Within SevenNet-0 (machine-learned potential), ordered K3Ta0.5Nb0.5Se8 (space group C2) (biaxial ε_∥ = -2%, (001) plane) is found to have a volume per atom of 31.8 A^3/atom.